## SrPbF6 (R-3)
hybrid DFT (HSE06) results
theoretical VBM–CBM gap: 5.98 eV

## manganese copper arsenide (MnCu$_5$As) (#123)
DFT (PBEsol) results
remark: doubtful
MCA energy (positive for easy-axis anisotropy): -0.012 meV per atom

## Al$_2$BN$_2$As (#156), same cell size and shape as Al$_2$BN$_2$P
hybrid DFT (HSE06) results
theoretical VBM–CBM gap: 0.00 eV

## CrAgTeF$_2$ (#123), spin-parallel state
r²SCAN-L results
N(E) within ~0.4 eV of E$_F$: 0.231 states/eV per atom
spin polarisation near the Fermi level: 59.14 %
largest local magnetic moment (spin contribution): 3.240 Bohr magnetons